crystal; space group; theory; result
hexagonal cadmium sulfide CdS; P6_222; HSE06+D3; net magnetic moment 0.00 μB/atom
monoclinic Sc2OSe2; P2_1/c; r2SCAN; formation energy -2.52 eV/atom